Simulation summary

ωB97M-V//ωB97X-D3(BJ) gives the gas-phase dissociation Ru(EtCp)Et(CO)2⁺ → Ru(EtCp)(CO)2⁺ (rearranged) + C2H5 (remark: not checked against measurements) a reaction energy for dissociation at 0 K of 1.28 eV.